Calculated properties

When the band of the Si-H stretch of SiH bonded to three Si (one mode per cell) at the reacting site after the step H2O(g) → OH* + H* (at the two atoms of one dimer (bare Si and bare Si)) on pristine Si(001)(2×1) (in-plane cell area of 2.4 nm²) is calculated with PBEsol (remark: not checked against measurements; the product may have lower forms; rough, from few k-points), the in-plane IR intensity per cell (x + y) is 24 km/mol.
When the band of the bend of OH bonded to Hf and Si (one mode per cell) at the reacting site before the step O-H* + O-HfCl3* → (O)2HfCl2* + HCl (earlier: HfCl4 binds at O-H and loses Cl as HCl) on amorphous SiO2 with a surface OH density of 4.1 nm⁻² (in-plane cell area of 1.5 nm²) is calculated with PBEsol (remark: not checked against measurements; one small patch, and a learned potential made the glass; rough, from few k-points), the in-plane IR intensity per cell (x + y) is 92 km/mol.